Formula & Symmetry & Case & Theory & Result \\
\hline
VMo3N4 & P-6m2, hexagonal & - & DFT-r2SCAN & DOS within ~0.4 eV of EF 0.517 states/eV per atom; mixing energy relative to MoN and VN in the P-6m2 structure -11.09 meV/atom \\
Rh2CuSi & Fm-3m, cubic & nickel dopant on a copper site (Ni_Cu), 1 in 8 & PBEsol+DMFT & long-time d-shell moment in the paramagnet (maximum over sites) 0.587 μ_B; largest instantaneous d-electron local moment 1.161 μ_B \\
CdHgGeTe4 & C2, monoclinic & - & DFT-r2SCAN & electron effective mass 0.14 m_e \\
(110) Cd2OSe surface & I-42d, tetragonal & 7.9 Å film & DFT (LDA) & VBM depth below vacuum 5.71 eV \\
Pt3RhNi2Al6 & I4mm, tetragonal & - & DFT-PBEsol & DOS within ~0.4 eV of EF 0.386 states/eV per atom; max. Γ phonon freq. (computed cell) 359.5 cm^-1 \\
Sr3GeO5 & P-43m & neutral O interstitial, 36-atom cell & Hartree-Fock & calculated largest eigenvalue gap in the neighborhood of the Fermi level 11.81 eV; calculated occupied-unoccupied gap 11.81 eV \\
(11-20) In2Al3P4Sb surface & R3m, rhombohedral & 6.1 Å film & TASK & VBM depth below vacuum 5.29 eV \\
Sn2SSe & R3m, rhombohedral & neutral tin vacancy (V_Sn) (next to 3 Se), 28-atom cell & r2SCAN+rVV10 & average outward movement of the atoms coordinating the defect site 0.145 angstrom; largest atomic shift in the host crystal 1.609 angstrom \\